Calculated properties

Within r²SCAN, Li21Nb3Ir2Te4 (space group P4/nmm) (no spin) is found to have a density of 3.55 g/cm³, a cohesive energy of 3.05 eV/atom and a states at Fermi level of 0.342 per eV per atom.

Within r²SCAN, Mg2Rh2BeZn (space group P4/mmm, tetragonal) is found to have a density of 6.43 g/cm³, an energy above competing phases of 150 meV/atom and a states at Fermi level of 0.35 per eV per atom.